Calculated properties

We ran r²SCAN on CoNi (space group #164) and found that its DOS near EF (about ±0.2 eV) is 0.760 states/eV per atom, its average vF is 3.843 10⁵ m/s, its spin polarisation near the Fermi level is -65.22 % and its largest single-site spin moment (m_max) is 1.867 μ_B. Experimentally, CoNi (Fm-3m) has an ordered moment of 1.8 μB (for Co, neutron diffraction).
We ran PBEsol+SOC on a sheet of Zr3VS8 (space group R-3m) (1 layer) and found that its magnetization M is 0.08 μB/atom.
We ran r²SCAN on Se replacing Sb (next to 4 Al) in ordered Ga0.25Al0.75Sb (space group #38) (1 in 16) and found that its ΔE_sub is 0.06 eV.
We ran GGA-PBEsol on a (1 1 0) slab of lithium orthoantimonate (Li3SbO4) (space group #13) (7.6 Å film) and found that its IP is 4.61 eV.
When ordered Mg0.5Zn0.5InSn (space group #72) is calculated with vdW-DF3-opt1 (remark: doubtful: it includes the strain energy of another functional's geometry), the formation enthalpy is -0.01 eV/atom.
We ran GGA-PBEsol on a (1 1 0) slab of Hf2ZrIrN (space group #63) (12.4 Å film) and found that its surface energy γ is 2.29 J/m².
When a (0 0 1) slab of HfPtPd2 (space group #63) (6.9 Å film) is calculated with GGA-PBEsol, the DOS near EF (about ±0.2 eV) is 0.509 states/eV per atom.
We ran HSE on a neutral Rh vacancy in Zr5Rh2Pt (space group #69) (32-atom cell) and found that its DOS near EF (about ±0.4 eV) is 0.793 states/eV per atom.
When Ti2In2N (space group #166) is calculated with GGA-PBEsol, the wavenumber of the lowest-lying optical phonon at the Brillouin zone centre (negative if imaginary) is 55.27 cm⁻¹.
We ran MS-PBEl on Ge replacing C (next to 1 Ti and 3 W) in WTiSiC3 (space group #156) (1 in 12) (remark: doubtful: it includes the strain energy of another functional's geometry) and found that its ΔE_sub is 1.18 eV.
When vanadium replacing Ni in nickel tantalate (NiTa2O6) (space group #136) (1 in 4) is calculated with r²SCAN, the length of lattice vector a is 4.740 Å, the c-axis lattice parameter is 9.089 Å, the ⟨d⟩ from the doped site to its 6 NNs is 2.091 Å and the relative change in mean atomic volume is 0.555 %.
We ran DFT-LDA on a 2D slab of MnSn2O2Cl2 (space group #12) (2 layers) (remark: not the ground state) and found that its calculated Eg is 0.75 eV.